Calculated properties

According to DFT-r2SCAN, diffusion of O in bulk bcc Mo (remark: this method missed its lab check; the path in the bulk is nearly flat, and its top is unsure) has an activation energy for interstitial O migration of 0.02 eV.